First-principles data

Formula & Symmetry & Theory & K$_0$ [GPa] \\
\hline
LiLuNiSn & F$\bar{4}$3m, no. 216 & LDA & 105 \\
LiPdAu$_6$ & I4/mmm, no. 139 & PET-OMat-S (machine-learned potential) & 118 \\